## delta-TiN
DFT (PBE) results
remark: without LO-TO splitting
highest Γ-point phonon frequency: 508 1/cm

## Sn2SSe (Pmn21)
r2SCAN meta-GGA results
remark: doubtful
average electron effective mass: 0.19 m₀

## ordered Mg₀.₅Zn₀.₅O (R3m, no. 160), +1.2% biaxial strain parallel to (0001)
PBE0@PBE results
calculated electronic band gap: 4.15 eV
experiment: Mg0.5Zn0.5O (alloy): band gap 4.5 eV (film)

## cadmium manganese titanium oxide CdMnTi₂O₆ (R3, no. 146)
DFT (PBE) results
calculated electronic band gap: 1.49 eV

## ordered MoS₁.₅Se₀.₅ (P3m1, no. 156), under uniaxial strain of +1.2% in the [112̄0] direction
PBE+D3(BJ) results
atomic volume: 18.0 Å3/atom

## scandium indium oxide ScIn₃O₆ (R3, no. 146)
MACE-MPA-0 (machine-learned potential) results
atomic volume: 12.9 Å3/atom

## fluorite-type CoSi2 (Fm-3m), -2% biaxial strain in the (001) plane
DFT-LDA results
N(E) within ~0.2 eV of E_F: 0.328 states/eV per atom
mean carrier speed at the Fermi energy: 7.660 10⁵ m/s
E_strained − E_unstrained: 7.892 meV/atom
⟨σ_∥⟩ (tension positive): -5.031 GPa

## MoOS (F4̄3m, no. 216), sheared by +1.8% between the [001] and [110] axes
SCAN results
maximum spin magnetic moment on a single atom: 1.776 Bohr magnetons

## TaOS (Pmn21), at 6 GPa
DFT (PBEsol) results
maximum distance from S to its first-shell neighbors: 2.493 Å
relative change in volume ΔV/V_0: -4.910 %

## IrCoNi2Si4 (Pm)
PET-OMat-S (machine-learned potential) results
atomic volume: 12.7 Å3/atom

## ordered Cd₀.₂₅Hg₀.₇₅S₀.₅Se₀.₅ (P3m1, no. 156)
PET-OMAD-S (machine-learned potential) results
Voigt–Reuss–Hill shear modulus: 13.50 GPa
Hill-averaged Young's modulus: 37.38 GPa
elastic constant C11: 72.56 GPa
elastic constant C12: 47.79 GPa
elastic constant C13: 39.48 GPa
elastic constant C33: 84.26 GPa

## Pt₂ZnAg intermetallic (P4/mmm, no. 123), -3% biaxial strain parallel to (001), zero out-of-plane strain
DFT (PBEsol) results
⟨d_NN⟩: 2.706 Å
shortest Ag–X distance (X in the first shell): 2.706 Å
maximum distance from Ag to its first-shell neighbors: 2.712 Å

## In5P4As (R3m), -3% biaxial strain in the (0001) plane
GFN1-xTB (tight binding) results
atomic volume: 25.9 Å3/atom

## Ag3Cu3Sn2 (Pm), +1% biaxial strain in the (001) plane
PBE+D3 results
N(E) within ~0.2 eV of E_F: 0.261 states/eV per atom

## Sn (Fm-3m)
PW91 results
N(E) within ~0.2 eV of E_F: 0.530 states/eV per atom
mean carrier speed at the Fermi energy: 14.98 10⁵ m/s

## Mg4SSeTe2 (Pm), Pm order with 62% unlike pairs
DFT (PBEsol) results
E − E(Pm order, 46% unlike pairs): -19.52 meV/atom